Simulation summary

| crystal | symmetry | system | method | remark | result |
|---|---|---|---|---|---|
| N2* on Si-terminated C54-TiSi2(111) | - | - | r²SCAN+rVV10//rev-vdW-DF2 | the same calculation in rev-vdW-DF2 missed its lab check on binding energies | harmonic Gibbs free energy of adsorption at 10 Pa and 200 °C 0.77 eV; harmonic Gibbs free energy of adsorption at 10 Pa and 300 °C 0.99 eV; harmonic Gibbs free energy of adsorption at 10 Pa and 400 °C 1.21 eV |
| gas-phase dissociative electron attachment e⁻ + SiMe2Br → SiMeBr + CH3⁻ | - | - | ωB97M-V//ωB97X-D3(BJ) | not checked against measurements | 0 K thermochemical limit for the reaction 2.23 eV |
| the reaction 5 MoO2Br2(g) + 8 SiCl4(g) + 21 H2(g) → Mo5Si3(s) + 5 SiBr2Cl2(g) + 22 HCl(g) + 10 H2O(g) | - | - | ωB97M-V with measured sublimation enthalpies and rev-vdW-DF2's formation energy of the solid | this method missed its lab check | ΔH_rxn(298 K) 1.13 eV |
| IrCp(CO)2 adsorbed on Al/Ir-terminated IrAl(110) | - | - | rev-vdW-DF2 | this method missed its lab check on binding energies | harmonic Gibbs free energy of adsorption at 10 Pa and 200 °C -1.39 eV; harmonic Gibbs free energy of adsorption at 10 Pa and 300 °C -1.09 eV; harmonic Gibbs free energy of adsorption at 10 Pa and 400 °C -0.79 eV |
| [Cr(C3H4N2)(H2O)5]³⁺ dissolved in water | - | octahedral, quartet, ligand bound by 1 ring N, protonated at ring N; ligand, in any protonation state: pyrazole | ωB97M-V/SMD//B3LYP-D4 with no outer waters | - | intrinsic atomic orbital (IAO) charge of the Cr atom 1.59 e; intrinsic atomic orbital charge on the pyrazole ligand 0.31 e; average IAO charge per water ligand 0.22 e; intrinsic atomic orbital (IAO) charge of the most positive hydrogen 0.458 e; atomic spin population of chromium 2.95 |
| ZrN | Fm-3m | Si diffusing interstitially | RPBE on r²SCAN geometries | not checked against measurements; a lower path may be missing | barrier to long-range 3D migration 2.74 eV; formation energy of the highest transition state for Si migration, referenced to bulk Si 9.48 eV; interstitial migration energy E_m along a path that never takes a substitutional site 1.25 eV |
| amorphous InGaZnO4 with a low mass density of 5.24 g cm⁻³ | - | O atom (bonded to 1 In, 1 Ga and 1 Zn at 1.82 to 2.09 Å) (the higher in coupling of 2 such), quenched structure 5, no defects | LAK on r²SCAN geometries | such values missed their lab check; a learned potential made the glass; the sign means little, as η is near 1 | ¹⁷O C_Q 5.08 MHz |
| reaction Ti(N(CH3)2)3Cp(g) + 13/2 [AlH(CH3)2]2(g) → Al3Ti(s) + Al(CH3)2Cp(g) + 9 Al(CH3)3(g) + 3 HCN(g) + 19/2 H2(g) | - | - | optB88-vdW//rev-vdW-DF2 | this method missed its lab check, putting depositions too far uphill | ΔE_el for the reaction 11.15 eV; reaction free energy ΔG(T = 200 °C, p_i = 1 bar for each gas) -0.85 eV; reaction free energy ΔG(T = 300 °C, p_i = 1 bar for each gas) -3.03 eV; reaction free energy ΔG(T = 400 °C, p_i = 1 bar for each gas) -5.21 eV |
| amorphous InGaZnO_x (In/Ga/Zn molar ratio 5/1/6) | - | O atom (neighbours Ga at 1.86 Å (which has 3 O), Zn at 1.98 Å (4 O), Zn at 2.19 Å (4 O), In at 2.19 Å (5 O); 2.81 Å from the defect) at an O vacancy (charge +1; the missing O was bonded to 1 In, 1 Ga and 2 Zn; nearest metals Ga at 1.7 Å, Zn at 1.8 Å, Zn at 2.0 Å, In at 2.6 Å and Zn at 3.3 Å) | LAK on r²SCAN geometries | a learned potential made the glass; this form is never the stable one in HSE06 | s-orbital spin population in the atom's PAW sphere 0.003 electrons; p component of the local spin magnetization in the PAW sphere 0.046 electrons |
| α-cristobalite SiO2(101) with 4.9 Q³ silanols/nm² | - | Ga atom (in C4H10Ga; bonded to 2 C, and to 2 O of the surface) of the adsorbed product of the step O-H* + GaEt3 → O-GaEt2* + C2H6, adsorbate coverage of 0.61 per nm² | PBEsol ΔSCF on r²SCAN+rVV10 geometries | its lab check passed, but had no case like this; its calibration, in a metal, may not carry over; the product may have lower forms | BE(Ga 2p3/2) relative to E_vac of the surface prior to adsorption (single-line experimental calibration) 1122.57 eV |
| H-elimination step cyclo[C(CHCH3)CHCHCHCH]* → cyclo[C(CCH3)CHCHCHCH]* + H* on a NiAl(110) slab with Al/Ni termination | - | - | optB88-vdW//rev-vdW-DF2 | not checked against measurements | ΔE of reaction with adsorbates at infinite separation 0.58 eV |
| Al(C2H5)F(ads) → Al(C2H5)(ads) + F(ads) on RhAl(110) with mixed Al/Rh termination | - | - | harmonic transition-state theory on r²SCAN+rVV10//rev-vdW-DF2 | the same calculation in rev-vdW-DF2 missed its lab check on barriers | log10 k_fwd (s⁻¹) at 200 °C 3.6; log10 k_fwd (s⁻¹) at 300 °C 5.3; log10 k_fwd (s⁻¹) at 400 °C 6.4; lg(k_rev/s⁻¹) at 300 °C, site-normalised, unit coverages 10.8 |
| gas-phase dissociation V(iPr)Cl3⁻ → V(iPr)Cl2⁻ (rearranged) + Cl | - | - | ωB97M-V//ωB97X-D3(BJ) | not checked against measurements | energy of dissociation at 0 K 4.58 eV |
| amorphous In-Ga-Zn oxide (In:Ga:Zn = 1:1:4) | - | Zn atom (bonded to 4 O at 1.93 to 2.07 Å), defect-free, quenched sample 4 | r²SCAN | such values missed their lab check; a learned potential made the glass | ⁶⁷Zn quadrupolar coupling constant C_Q 22.5 MHz; quadrupolar asymmetry parameter η_Q 0.28 |
| the gas-phase dissociative electron attachment e⁻ + IrClBr2 → IrClBr + Br⁻ | - | - | ωB97M-V//ωB97X-D3(BJ) | not checked against measurements | 0 K thermochemical limit for the reaction -1.42 eV |
| otherwise H-covered Si0.5Ge0.5(001)-2×1, strained to the lattice of Si (−2.0%) | - | reaction SiH2Cl2(g) → SiH2Cl* + Cl* (dissociative adsorption; SiH2Cl goes to the Ge atom and Cl to the Si atom) at the two atoms of one dimer (bare Si and bare Ge), 2.36 nm² cell | RPBE//r²SCAN+rVV10 | r2SCAN+rVV10 missed its lab check on barriers; a barrierless path may exist; one random arrangement of the alloy | activation barrier relative to the adsorbed state 0.27 eV; transition-state energy relative to the separated reactants 0.39 eV; reverse activation barrier E_a(rev) 1.60 eV; maximum uphill energy along the reaction pathway, from any state to any later one 0.39 eV |
| W(110) with 3.5 Cl per nm² on its terrace | - | etch step *WOCl2 + *Cl → WOCl3(g) (the W is an adatom, and takes Cl from the terrace), 1.13 nm² cell | RPBE//r²SCAN+rVV10 | not checked against measurements; a higher saddle may lie on the way; the open-shell product is less sure | effective activation energy E_a,eff (largest uphill climb from any state to a later one, desorption included) 3.50 eV |
| the gas-phase reaction Ge(tBu)Cl3 → GeHCl3 + Me2C=CH2 | - | - | ωB97M-V//PBE0-D3(BJ) | not checked against measurements | one-step activation enthalpy at 298 K 361.4 kJ mol⁻¹; G_TS − G_reactants at 298 K and 1 bar, single step 361 kJ mol⁻¹; G_TS − G_reactants at 500 K and 1 bar, single step 361 kJ mol⁻¹; G_TS − G_reactants at 700 K and 1 bar, single step 361 kJ mol⁻¹ |
| amorphous InZnO_x (In/Zn = 1/3) | - | In atom (bonded to 5 O; 2.66 Å from the defect) at interstitial H (charge -1; as a hydroxyl; nearest metals In at 2.3 Å, Zn at 2.4 Å, Zn at 2.6 Å, In at 2.7 Å and Zn at 2.7 Å) | r²SCAN | such values missed their lab check, which had only other elements; a learned potential made the glass; it may ionize in a larger cell; metals trap two of the electrons, and in HSE06 such forms are almost never as stable as charge +1 | C_Q (e²qQ/h) of ¹¹⁵In 264 MHz; quadrupolar asymmetry parameter η_Q 0.54 |
| amorphous Si3N4 film surface with NH2 and NH site densities of 4.3 and 4.3 nm⁻², respectively | - | reaction [C5HF6O2]* + Ru(tmm)(CO)3 → [C5HF6O2]Ru(tmm)(CO)2* + CO (Ru(tmm)(CO)3 = tricarbonyl(trimethylenemethane)ruthenium) at a full inhibitor layer of hexafluoroacetylacetone (enol) (bound by Hhfac + NH2* → C5HO2F6* + NH3; 1.7 per nm²), less one molecule per cell,, cell footprint 1.16 nm² | HSE06-D3(BJ)//r²SCAN+rVV10 | not checked against measurements; its edge-sharing tetrahedra may be unusually reactive; one patch of a glass that a learned potential made; the slab has a lower form | transition-state energy relative to the separated reactants 1.22 eV; activation energy from the adsorbed state 2.04 eV; reaction energy with the products still adsorbed, referenced to the separated reactants 0.70 eV; reaction energy including product desorption, relative to the separated reactants 0.94 eV |
| decomposition of N2H4* to NH2NH* + H* on the (0001) surface of ruthenium precovered with ethylbenzene at 1.3 molecules per square nanometer | - | 1.59 nm² cell, PhEt: ethylbenzene | rev-vdW-DF2 | - | d_TS(N-H), breaking bond 1.48 Å; imaginary frequency of the transition state (magnitude, rigid slab) 1157 cm-1; net Bader charge of the adsorbate at the transition state -0.21 e; ZPE(TS) − ZPE(reactant state) -0.25 eV |
| CH2NH adsorbed on Ni(111) | - | - | rev-vdW-DF2 | - | shortest adsorbate-to-substrate C–Ni bond distance 2.06 Å; shortest adsorbate-to-substrate H–Ni bond distance 1.78 Å; shortest adsorbate-to-substrate N–Ni bond distance 1.91 Å; longest carbon-hydrogen bond length in the adsorbate 1.15 Å; intramolecular C–N bond length of the adsorbed species 1.39 Å; intramolecular N–H bond length of the adsorbed species 1.02 Å |
| Co2 cluster on H-terminated Si(110) (one H per top Si atom) | - | lowest-energy motif found, surface reactions not excluded | GGA-PBEsol | the same calculation in r2SCAN+rVV10 missed its lab check; it reacts with the surface, and a lower structure may well be missing | cluster binding energy per atom vs. separated adatoms on the surface (positive = bound) 0.40 eV; energy per metal atom referenced to the bulk phase of the metal 1.10 eV; cluster binding energy per atom with respect to atoms in vacuum (> 0 if bound) 4.72 eV |
| monoclinic ZrO2 | - | F_i, total spin moment of 1 μB in the 0 charge state and 0 μB in the -1 charge state, with a metastable structure in the 0 charge state | HSE | - | configuration-coordinate difference ΔQ between the q = 0 and q = -1 equilibrium geometries 2.79 amu^½ Å; maximum atomic displacement between charge states 0 and -1 0.26 Å |